According to DFT-r2SCAN, Sc5Sb4Se (Immm) has a main component Vzz of the EFG tensor at Se of -2.03 ×10²¹ V/m² and an electric field gradient asymmetry η at the selenium nucleus of 0.44. At the DFT-r2SCAN level, intermetallic CaY (R-3m) shows a main component Vzz of the EFG tensor at Ca of -0.96 ×10²¹ V/m², an electric field gradient asymmetry η at the calcium nucleus of 0.00, a Ca quadrupolar coupling magnitude of 0.949 MHz, a maximum calcium nuclear quadrupole resonance (NQR) frequency of 0.203 MHz, a main component Vzz of the EFG tensor at Y of 2.02 ×10²¹ V/m² and an electric field gradient asymmetry η at the yttrium nucleus of 0.00. At the DFT-r2SCAN level, intermetallic MgMoRh2 (P4/mmm) shows an avg. Bader charge (Mg) of 1.57 e, an avg. Bader charge (Mo) of 0.80 e and an avg. Bader charge (Rh) of -1.19 e. According to r2SCAN + SOC, Ca2AsH (P4/nmm) has a SOC-induced valence-band spin splitting of 0.00 meV, a valence-band spin-splitting strength αv of 0.00 eV Å, a spin-orbit-induced spin splitting in the conduction band of 0.00 meV and a conduction band spin splitting parameter αc of 0.00 eV Å. At the r2SCAN+U level, Cs3Rb2PuO6 (cesium rubidium plutonium oxide) (C2/m) shows a site-resolved magnetic moment (Pu) of 1.31 μB. At the DFT-r2SCAN level, ordered Ba0.5Sr0.5Zn2 (Immm) shows a barium 5d density of states at the Fermi energy per eV per barium atom of 1.11, a strontium 4d density of states at the Fermi energy per eV per strontium atom of 0.88 and a zinc 3d density of states at the Fermi energy per eV per zinc atom of 0.005. According to r2SCAN+rVV10, LaVSb3 (lanthanum vanadium antimonide) (Pbcm) has a volume per atom of 25.9 Å^3/atom. According to DFT-r2SCAN, Sm3CoGaS7 (samarium cobalt gallium sulfide) (P63) (remark: 4f levels left out) has a ΔE_hull of 16 meV/atom, a mass density of 5.23 g/cm³ and a total moment (4f moments not included) of 0.00 μB per formula unit. According to r2SCAN+rVV10, K4P2S6 (P21/c) has a number of electrons in occupied 3p states per K atom of 6.0, a centroid of the occupied K 3p PDOS (E_VBM = 0) of -12.81 eV, a number of electrons in occupied 3p states per P atom of 2.9, a number of electrons in occupied 3p states per S atom of 4.8 and a centroid of the occupied S 3p PDOS (E_VBM = 0) of -1.73 eV. According to DFT-r2SCAN, intermetallic BaAuIn2Ga (Imm2) has a minimum Au–Ga interatomic distance of 2.71 Å, a minimum Au–In interatomic distance of 2.76 Å and a minimum Ba–In interatomic distance of 3.60 Å. At the DFT-r2SCAN level, ilmenite-type sodium bismuthate shows a number of electrons in occupied 6s states per Bi atom of 1.0, a centroid of the occupied Bi 6s PDOS (E_VBM = 0) of -8.06 eV, a number of electrons in occupied 6p states per Bi atom of 1.1, a centroid of the occupied Bi 6p PDOS (E_VBM = 0) of -3.17 eV, a number of electrons in occupied 2p states per O atom of 5.0 and a centroid of the occupied O 2p PDOS (E_VBM = 0) of -1.26 eV. According to r2SCAN+rVV10, SrPdZrTe3 (P21/m) has a ρλ along the worst axis of 450 ×10⁻¹⁶ Ω m².